Calculated properties

At the PBEsol level, NbSeF2 (space group P4/mmm) shows a ΔEf of -1.9 eV per atom. At the r2SCAN level, Ru3LaGeSi (space group P6/mmm) (remark: doubtful: it includes the strain energy of another functional's geometry) shows a ΔEf of -0.6 eV per atom.